Computed values

At the r²SCAN-D4//PBE0-D3(BJ) level, the gas-phase reaction Sn(vinyl)4 → SnH(vinyl)3 + C2H2 (remark: not checked against measurements) shows a reaction enthalpy ΔHr at T = 298 K of 167.0 kJ mol⁻¹.
At the rev-vdW-DF2 level, the dissociation step *CCCCC → *CCCC + *C on the (110) facet of RhAl terminated by both Al and Rh (remark: this method missed its lab check) shows an energy barrier for the surface reaction from the adsorbed initial state of 2.14 eV.
At the r²SCAN + transition-state theory with a kT/h prefactor level, an O vacancy near the interface of amorphous HfO2 on amorphous InGaZnO4 (2.0 Å into the amorphous InGaZnO4 from interface 2, total charge 0, reaction: the O vacancy + H2 → 2 H on its cations) (remark: one path at one site in one model; not checked against measurements) shows a log10 of the zero-point-energy-corrected forward reaction frequency in Hz (s⁻¹) at 125 °C of 4.2, a log10 of the zero-point-energy-corrected forward reaction frequency in Hz (s⁻¹) at 400 °C of 8.0, a log10 of the reverse-reaction rate per second with zero-point vibrational energy correction, 125 °C of -0.4 and a log10 of the reverse-reaction rate per second with zero-point vibrational energy correction, 400 °C of 5.3.
At the binary-encounter-Bethe (BEB) theory on Hartree-Fock orbitals with an ωB97M-V threshold level, gaseous Ti(OMe)4 (name: tetramethoxotitanium) (remark: not checked against measurements; Hartree-Fock's electronic state may differ from DFT's) shows a peak value of the total electron ionisation cross-section Q_ion of 20.3 Å² and an electron energy E_max at peak ionization cross section of 86 eV.